MgFe2Mo2O8Cl2 (space group C2/m) / r2SCAN+U / nearest-neighbour Mo–O distance: 1.74 Å / nearest-neighbour Fe–O distance: 2.01 Å / nearest-neighbour Mg–O distance: 2.06 Å / nearest-neighbour Mg–Cl distance: 2.51 Å
La$_{3}$Se$_{5}$ (space group #193) / r2SCAN+rVV10 / nearest-neighbour La–Se distance: 2.99 Å / nearest-neighbour Se–Se distance: 2.99 Å